{"formula": "ordered In0.5Ga0.5O", "sg": "I-43m", "xc": "the learned potential PET-MAD, at its own relaxed structure and not DFT's", "volume in a learned potential, at its own relaxed structure [Å³ per atom]": 16.56, "formation energy in a learned potential, at its own relaxed structures [eV per atom]": -1.501, "energy above rivals in a learned potential, at its own relaxed structures [meV per atom]": 194}
{"formula": "ZrNb3Fe8", "sg": "P3m1", "xc": "r²SCAN", "bulk modulus [GPa]": 161}
{"formula": "Mn4Sn", "sg": "I4/m", "xc": "r²SCAN", "density [g/cm³]": 6.96, "energy above competing phases [meV/atom]": -4, "cohesive energy [eV/atom]": 3.28, "states at Fermi level [per eV per atom]": 0.49}
{"formula": "TlCuF3", "sg": "I4/mcm", "xc": "r²SCAN", "volume [Å³ per atom]": 14.4}
{"formula": "Cs2MgNbTe4", "sg": "I-42m", "xc": "r²SCAN", "theoretical least direct gap [eV]": 0.52, "theoretical band gap with spin-orbit coupling [eV]": 0.26}
{"formula": "CuSb", "sg": "P63/mmc", "xc": "r2SCAN+rVV10", "theoretical band gap [eV]": 0.00}
{"formula": "Y4CoSi2", "sg": "P-6", "xc": "r²SCAN", "remark": "the magnetic order is undecided", "net magnetic moment [μB per atom]": 0.17}
{"formula": "SrRuO3", "sg": "P63/mmc", "xc": "r²SCAN", "formation energy [eV per atom]": -2.01}
{"formula": "BaBiCuF7", "sg": "P21/c", "xc": "r²SCAN", "density [g/cm³]": 6.28, "energy above competing phases [meV/atom]": 11, "cohesive energy [eV/atom]": 4.30}
{"formula": "Ir3Pt2P2", "sg": "C2/m", "xc": "r2SCAN+rVV10", "density [g/cm³]": 16.64, "energy above competing phases [meV/atom]": 10, "cohesive energy [eV/atom]": 6.42, "states at Fermi level [per eV per atom]": 0.32}
{"formula": "Ca3SnO4", "sg": "P-1", "xc": "r²SCAN", "formation energy [eV per atom]": -2.71}
{"formula": "GeNbSbO5", "sg": "P21/c", "xc": "r2SCAN+rVV10", "density [g/cm³]": 5.34, "energy above competing phases [meV/atom]": 122, "cohesive energy [eV/atom]": 5.52}
{"formula": "TiVAl4", "sg": "P4/nmm", "xc": "r²SCAN", "formation energy [eV per atom]": -0.34}
{"formula": "CsNaPbF6", "sg": "P312", "xc": "r2SCAN+rVV10", "net magnetic moment [μB per atom]": 0.00}
{"formula": "KLiS", "sg": "P4/nmm", "xc": "HSE06", "theoretical least direct gap [eV]": 4.30}
{"formula": "TbInZrS5", "sg": "Pnma", "xc": "r2SCAN+rVV10", "formation energy [eV per atom]": -1.58}